First-principles data

rMS-RPBEl predicts that tetragonal LiLa2CuO2S2 (P-4m2) has a theoretical Eg^dir of 2.274 eV.